First-principles data

Crystal & Space group & System & Theory & Remark & Result \\
\hline
gaseous B(OMe)⁺ & - & doublet, cation of: methoxoboron & ωB97X-D3(BJ) & - & net atomic charge of boron in the Hirshfeld scheme 0.67 e; Hirshfeld charge of the OMe group 0.33 e; Hirshfeld spin population on the B atom 0.99; methoxido ligand spin population from Hirshfeld analysis 0.01 \\
quartz (SiO$_2$) & P3$_2$21 & complex of C at the Si position and F at the O position (C$_{\mathrm{Si}}$–F$_{\mathrm{O}}$), ground-state structure at each charge state q & HSE06 hybrid DFT & not checked against measurements & relaxation volume ΔV$_{rel}$ of the 0 charge state -3.4 Å3 \\
gas-phase dissociation SiMe3(NCO) → SiMe3 + NCO & - & - & r²SCAN-D4//ωB97X-D3(BJ) & not checked against measurements & bond dissociation energy D_0 5.15 eV \\
interstitial molecular O$_2$ in amorphous In-Ga-Zn-O with In:Ga:Zn of 4:2:3 & - & at a site beside a void where it rests at charge 0 as a triplet O2 molecule, with O bonded to In at 2.51 Å, In at 2.64 Å, and O bonded to no metal & r2SCAN meta-GGA & a learned potential made the glass; not checked against measurements, and a related check on crystals missed; one site in one model & U_eff 0.47 eV \\